[DFT-LDA] Lu-doped monoclinic Hf0.5Zr0.5O2 (P21/c) with Lu on 6.25% of cation sites and charge-compensating vacancies on 1.56% of O sites, coherent with the (001) plane of the polar phase at +2% biaxial strain, in its own most stable orientation, one SQS supercell (Hf15Zr15Lu2O63) (remark: not checked against measurements): ⟨ε^S⟩, static relative permittivity = 18.0, static out-of-plane κ at fixed strain, long and twofold axes in the film plane = 20.3, mean high-frequency relative permittivity = 5.05, lowest principal static κ at fixed strain = 15.4, intermediate principal static κ at fixed strain = 18.4, ε_max^S (static, largest principal value) = 20.3
[DFT-LDA] monoclinic (P21/c) Hf0.5Zr0.5O2 with Ba on 3.12% of the cation sites and compensating vacancies on 1.56% of the O sites, clamped to the polar phase's (111) plane at +3% biaxial strain, in its own lowest orientation, one quasi-random Zr16Hf15BaO63 cell (remark: not checked against measurements): ⟨ε^S⟩, static relative permittivity = 19.9, ε_⊥ at constant strain (long axis ≈55°, twofold axis ≈55° to the film normal, normal within the obtuse monoclinic angle) = 20.4, mean high-frequency relative permittivity = 5.26, lowest principal static κ at fixed strain = 16.5, intermediate principal static κ at fixed strain = 21.0, ε_max^S (static, largest principal value) = 22.3
[DFT-LDA] (Ga, W) co-doped anatase TiO2 (2 Ga_Ti + 1 W_Ti in 16 f.u.), lowest-energy configuration found, relaxed to zero stress, space group P-4m2, parent anatase axes with a ≤ b, single domain at 0 K and constant strain (remark: the same calculation in r2SCAN+rVV10 missed its lab check): average static permittivity ⟨ε_s⟩ = 36.4, static dielectric tensor component ε_aa = 43.0, static dielectric constant along b = 43.0, c-axis static κ = 23.2
[DFT-LDA] Zn-doped monoclinic ZrO2 (P21/c) with Zn on 3.12% of cation sites and charge-compensating vacancies on 1.56% of O sites, coherent with the (001) plane of the polar phase at -2% biaxial strain, in its own most stable orientation, one SQS supercell (Zr31ZnO63) (remark: not checked against measurements): ⟨ε^S⟩, static relative permittivity = 18.5, static permittivity normal to the film at fixed strain, with its long axis along the film's normal and its twofold axis in the film's plane = 15.8, mean high-frequency relative permittivity = 5.29, lowest principal static κ at fixed strain = 15.6, intermediate principal static κ at fixed strain = 19.3, ε_max^S (static, largest principal value) = 20.5
[DFT-LDA] monoclinic (P21/c) ZrO2 with Y on 12.5% of the cation sites and compensating vacancies on 3.12% of the O sites, clamped to the polar phase's (111) plane at +2% biaxial strain, in its own lowest orientation, one quasi-random Zr28Y4O62 cell (remark: not checked against measurements): ⟨ε^S⟩, static relative permittivity = 20.1, ε_⊥ at constant strain (long axis ≈55°, twofold axis ≈55° to the film normal, normal within the obtuse monoclinic angle) = 20.3, mean high-frequency relative permittivity = 5.25, lowest principal static κ at fixed strain = 17.8, intermediate principal static κ at fixed strain = 20.6, ε_max^S (static, largest principal value) = 21.9
[DFT-LDA] monoclinic (P21/c) Hf0.5Zr0.5O2 with La on 12.5% of the cation sites and compensating vacancies on 3.12% of the O sites, clamped to the polar phase's (001) plane at +2% biaxial strain, in its own lowest orientation, one quasi-random Hf14Zr14La4O62 cell (remark: not checked against measurements): ⟨ε^S⟩, static relative permittivity = 19.4, static out-of-plane κ at fixed strain, long and twofold axes in the film plane = 21.6, mean high-frequency relative permittivity = 5.04, lowest principal static κ at fixed strain = 17.0, intermediate principal static κ at fixed strain = 19.7, ε_max^S (static, largest principal value) = 21.6
[DFT-LDA] tetragonal (P42/nmc) HfO2 doped with 6.25 at.% Ti (cation basis), zero pressure, one Hf30Ti2O64 SQS (remark: the same calculation in r2SCAN+rVV10 missed its lab check; the tetragonal cell is distorted, and is tetragonal only on average; the cell is held, and may deform if free): ⟨ε^S⟩, static relative permittivity = 49.9, lowest principal static κ at fixed strain = 20.1, intermediate principal static κ at fixed strain = 59.6, ε_max^S (static, largest principal value) = 70.1
[DFT (PBEsol)] tetragonal (P42/nmc) Hf0.5Zr0.5O2 co-doped with Gd on 3.12% and Sc on 3.12% of the cation sites, with compensating vacancies on 1.56% of the O sites, zero pressure, one Hf15Zr15GdScO63 SQS (remark: the same calculation in r2SCAN+rVV10 missed its lab check; functionals disagree widely): ⟨ε^S⟩, static relative permittivity = 55.9, lowest principal static κ at fixed strain = 20.5, intermediate principal static κ at fixed strain = 71.2, ε_max^S (static, largest principal value) = 76.0
[r2SCAN+rVV10] polar Pca2₁ phase of ZrO2 with 18.8 cat.% Sn, zero pressure, one Zr26Sn6O64 SQS: ⟨ε^S⟩, static relative permittivity = 25.0, long-axis (a) static dielectric constant, strain-clamped = 19.5, ε_22(0), electronic plus ionic, at fixed strain = 25.9, κ along the polar axis c (static, fixed strain) = 29.5
[DFT (PBEsol)] anatase TiO2 with 1 Y for Ti and 1 F for O in 8 formula units, lowest arrangement found, stress-free, space group P1, the ideal anatase cell's axes a ≤ b, single domain at 0 K and fixed strain (remark: the same calculation in r2SCAN+rVV10 missed its lab check; a very soft mode makes the permittivity uncertain along one axis; functionals disagree over twofold along one direction; functionals give different space groups; the cell is polar, so this may be a frozen ferroelectric's response): average static permittivity ⟨ε_s⟩ = 159, static dielectric tensor component ε_aa = 46.4, static dielectric constant along b = 405, c-axis static κ = 25.3
[DFT (PBEsol)] polar orthorhombic (Pca21) HfO2 with Er on 6.25% of the cation sites and compensating vacancies on 1.56% of the O sites, (001) film, -2% epitaxial strain, one Hf30Er2O63 SQS supercell (remark: not checked against measurements): ⟨ε^S⟩, static relative permittivity = 20.8, out-of-plane static relative permittivity of the film, strain-clamped = 22.2, mean high-frequency relative permittivity = 5.09, long-axis (a) static dielectric constant, strain-clamped = 18.4, ε_22(0), electronic plus ionic, at fixed strain = 21.9, κ along the polar axis c (static, fixed strain) = 22.2
[r2SCAN+rVV10] tetragonal ZrO2:Sc,V (P42/nmc, 9.38% Sc and 9.38% V relative to all cations), zero pressure, one Zr26Sc3V3O64 SQS (remark: this method missed its lab check; the cell is held, and may deform if free): ⟨ε^S⟩, static relative permittivity = 41.2, lowest principal static κ at fixed strain = 21.1, intermediate principal static κ at fixed strain = 47.2, ε_max^S (static, largest principal value) = 55.2
[DFT (PBEsol)] tetragonal (P42/nmc) HfO2 doped with 6.25 at.% Ti (cation basis), coherent with the (001) plane of the polar phase at -2% biaxial strain, in its own most stable orientation, one SQS supercell (Hf30Ti2O64) (remark: the same calculation in r2SCAN+rVV10 missed its lab check; the tetragonal cell is distorted, and is tetragonal only on average): ⟨ε^S⟩, static relative permittivity = 29.6, mechanically clamped static dielectric constant in the film's thickness direction, with the fourfold axis in that direction = 19.6, lowest principal static κ at fixed strain = 19.5, intermediate principal static κ at fixed strain = 31.5, ε_max^S (static, largest principal value) = 37.7
[DFT-LDA] rutile-type TiO2 with 1 Al on the Ti sublattice and 1 F on the O sublattice per 8-formula-unit cell, lowest-energy arrangement considered, +2% biaxial epitaxial strain, (001) film, space group Cm, ideal rutile axes ordered a ≤ b, single-domain state at 0 K with strain held fixed (remark: the same calculation in r2SCAN+rVV10 missed its lab check; the cell is polar, so this may be a frozen ferroelectric's response; undoped rutile TiO2 comes out much too soft): average static permittivity ⟨ε_s⟩ = 109, out-of-plane static dielectric constant = 153, static dielectric tensor component ε_aa = 86.5, static dielectric constant along b = 86.5, c-axis static κ = 153
[DFT-LDA] anatase polymorph of TiO2, (112) thin film, 0% in-plane biaxial strain, I41/amd, ideal anatase setting with a ≤ b, single domain, clamped cell, 0 K (remark: the same calculation in r2SCAN+rVV10 missed its lab check): average static permittivity ⟨ε_s⟩ = 44.6, out-of-plane static dielectric constant = 46.9, static dielectric tensor component ε_aa = 53.2, static dielectric constant along b = 53.2, c-axis static κ = 27.4
[DFT-LDA] rutile-type TiO2 with 1 Pb on the Ti sublattice and 2 F on the O sublattice per 8-formula-unit cell, clamped single-domain crystal at 0 K, lowest-energy atomic arrangement found, optimized at zero stress, space group Imm2, referred to ideal rutile axes a ≤ b (remark: the same calculation in r2SCAN+rVV10 missed its lab check; undoped rutile TiO2 comes out much too soft): average static permittivity ⟨ε_s⟩ = 31.9, static dielectric tensor component ε_aa = 31.8, static dielectric constant along b = 31.8, c-axis static κ = 32.1
[r2SCAN meta-GGA] polar orthorhombic (Pca21) HfO2 with Gd on 6.25% of the cation sites and Nb on 6.25% of the cation sites, stress-free, one quasi-random Hf28Gd2Nb2O64 cell: ⟨ε^S⟩, static relative permittivity = 23.2, long-axis (a) static dielectric constant, strain-clamped = 20.3, ε_22(0), electronic plus ionic, at fixed strain = 25.6, κ along the polar axis c (static, fixed strain) = 23.8
[DFT (PBEsol)] tetragonal (P42/nmc) ZrO2 co-doped with Al on 12.5% and Ti on 6.25% of the cation sites, with compensating vacancies on 3.12% of the O sites, zero pressure, one Zr26Al4Ti2O62 SQS (remark: the same calculation in r2SCAN+rVV10 missed its lab check; the tetragonal cell is distorted, and is tetragonal only on average): ⟨ε^S⟩, static relative permittivity = 41.2, lowest principal static κ at fixed strain = 21.7, intermediate principal static κ at fixed strain = 41.6, ε_max^S (static, largest principal value) = 60.3
[r2SCAN+rVV10] monoclinic ZrO2, space group P21/c, with Ge substituted on 3.12% of the cation sublattice, zero pressure, one Zr31GeO64 SQS: ⟨ε^S⟩, static relative permittivity = 19.7, lowest principal static κ at fixed strain = 16.3, intermediate principal static κ at fixed strain = 20.4, ε_max^S (static, largest principal value) = 22.4
[DFT-LDA] polar orthorhombic (Pca21) Hf0.5Zr0.5O2 with La on 12.5% of the cation sites and W on 6.25% of the cation sites, zero pressure, one Hf13Zr13La4W2O64 SQS: ⟨ε^S⟩, static relative permittivity = 29.3, long-axis (a) static dielectric constant, strain-clamped = 22.3, ε_22(0), electronic plus ionic, at fixed strain = 33.6, κ along the polar axis c (static, fixed strain) = 32.2
[DFT-LDA] polar orthorhombic (Pca21) ZrO2 with Tb on 6.25% of the cation sites and compensating vacancies on 1.56% of the O sites, stress-free, one quasi-random Zr30Tb2O63 cell: ⟨ε^S⟩, static relative permittivity = 26.8, long-axis (a) static dielectric constant, strain-clamped = 21.2, ε_22(0), electronic plus ionic, at fixed strain = 26.7, κ along the polar axis c (static, fixed strain) = 32.4
[DFT-LDA] tetragonal ZrO2:La,Nb (P42/nmc, 6.25% La and 6.25% Nb relative to all cations), coherent with the (001) plane of the polar phase at -2% biaxial strain, in its own most stable orientation, one SQS supercell (Zr28La2Nb2O64) (remark: the same calculation in r2SCAN+rVV10 missed its lab check): ⟨ε^S⟩, static relative permittivity = 36.8, mechanically clamped static dielectric constant in the film's thickness direction, with the fourfold axis in that direction = 27.7, lowest principal static κ at fixed strain = 27.6, intermediate principal static κ at fixed strain = 32.2, ε_max^S (static, largest principal value) = 50.7
[r2SCAN meta-GGA] Sr-doped monoclinic Hf0.5Zr0.5O2 (P21/c) with Sr on 6.25% of cation sites and charge-compensating vacancies on 3.12% of O sites, coherent with the (001) plane of the polar phase at -2% biaxial strain, in its own most stable orientation, one SQS supercell (Hf15Zr15Sr2O62) (remark: not checked against measurements): ⟨ε^S⟩, static relative permittivity = 18.3, static permittivity normal to the film at fixed strain, with its long axis along the film's normal and its twofold axis in the film's plane = 16.0, mean high-frequency relative permittivity = 4.63, lowest principal static κ at fixed strain = 15.5, intermediate principal static κ at fixed strain = 19.3, ε_max^S (static, largest principal value) = 20.1
[DFT-LDA] superlattice of alternating rutile TiO2 and GeO2 layers in the (100) orientation, 1/3 cation-layer stacking, stress-free P2/m structure, axes of ideal rutile, monodomain, clamped-cell response at 0 K (remark: the same calculation in r2SCAN+rVV10 missed its lab check; undoped rutile TiO2 comes out much too soft): average static permittivity ⟨ε_s⟩ = 33.3, out-of-plane static relative permittivity = 18.9, static dielectric tensor component ε_aa = 18.9, static dielectric constant along b = 20.8, c-axis static κ = 60.1
[DFT-LDA] tetragonal (P42/nmc) Hf0.5Zr0.5O2 co-doped with Y on 6.25% and Sc on 6.25% of the cation sites, with compensating vacancies on 3.12% of the O sites, zero pressure, one Hf14Zr14Y2Sc2O62 SQS (remark: the same calculation in r2SCAN+rVV10 missed its lab check): ⟨ε^S⟩, static relative permittivity = 31.9, lowest principal static κ at fixed strain = 22.7, intermediate principal static κ at fixed strain = 34.7, ε_max^S (static, largest principal value) = 38.4
[DFT (PBEsol)] P42/nmc-phase HfO2 with 3.12% Sn cation substitution and uncompensated vacancies on 3.12% of the O sites, zero pressure, one Hf31SnO62 SQS (remark: the same calculation in r2SCAN+rVV10 missed its lab check; the tetragonal cell is distorted, and is tetragonal only on average; the cell is held, and may deform if free; linear only in small fields; functionals disagree widely; the atoms moved further after the cell was relaxed, which leaves some stress): ⟨ε^S⟩, static relative permittivity = 30.0, lowest principal static κ at fixed strain = 20.1, intermediate principal static κ at fixed strain = 33.9, ε_max^S (static, largest principal value) = 36.0
[DFT-LDA] Mg-doped rutile TiO2 with 1 Mg replacing Ti and 2 interstitial H per 8 formula units, lowest-energy configuration found, relaxed at zero stress, space group Cm, ideal rutile axes a ≤ b, single domain, clamped, 0 K (remark: the same calculation in r2SCAN+rVV10 missed its lab check; undoped rutile TiO2 comes out much too soft): average static permittivity ⟨ε_s⟩ = 58.7, static dielectric tensor component ε_aa = 44.8, static dielectric constant along b = 46.8, c-axis static κ = 84.6
[r2SCAN+rVV10] polar Pca2₁ phase of HfO2 with 6.25 cat.% Sn, (111) film, -2% epitaxial strain, one Hf30Sn2O64 SQS supercell (remark: not checked against measurements): ⟨ε^S⟩, static relative permittivity = 19.6, out-of-plane static relative permittivity of the film, strain-clamped = 20.9, mean high-frequency relative permittivity = 4.74, long-axis (a) static dielectric constant, strain-clamped = 17.6, ε_22(0), electronic plus ionic, at fixed strain = 20.8, κ along the polar axis c (static, fixed strain) = 20.6
[DFT-LDA] Lu-doped monoclinic HfO2 (P21/c) with Lu on 6.25% of cation sites and charge-compensating vacancies on 1.56% of O sites, zero pressure, one Hf30Lu2O63 SQS: ⟨ε^S⟩, static relative permittivity = 17.1, lowest principal static κ at fixed strain = 14.2, intermediate principal static κ at fixed strain = 17.8, ε_max^S (static, largest principal value) = 19.4
[r2SCAN meta-GGA] polar orthorhombic (Pca21) Hf0.5Zr0.5O2 with Gd on 6.25% of the cation sites and compensating vacancies on 1.56% of the O sites, (111) film, -3% epitaxial strain, one Hf15Zr15Gd2O63 SQS supercell (remark: not checked against measurements): ⟨ε^S⟩, static relative permittivity = 23.7, out-of-plane static relative permittivity of the film, strain-clamped = 24.9, mean high-frequency relative permittivity = 4.82, long-axis (a) static dielectric constant, strain-clamped = 19.8, ε_22(0), electronic plus ionic, at fixed strain = 23.8, κ along the polar axis c (static, fixed strain) = 27.5
[r2SCAN meta-GGA] La-doped monoclinic Hf0.75Zr0.25O2 (P21/c) with La on 6.25% of cation sites and charge-compensating vacancies on 1.56% of O sites, zero pressure, one Hf23Zr7La2O63 SQS: ⟨ε^S⟩, static relative permittivity = 19.1, lowest principal static κ at fixed strain = 16.0, intermediate principal static κ at fixed strain = 20.0, ε_max^S (static, largest principal value) = 21.3
[HSE06 hybrid DFT] polar orthorhombic (Pca21) Hf0.5Zr0.5O2 with Gd on 12.5% of the cation sites and compensating vacancies on 3.12% of the O sites, stress-free, one quasi-random Hf14Zr14Gd4O62 cell: ⟨ε^S⟩, static relative permittivity = 24.2, long-axis (a) static dielectric constant, strain-clamped = 20.4, ε_22(0), electronic plus ionic, at fixed strain = 24.2, κ along the polar axis c (static, fixed strain) = 28.0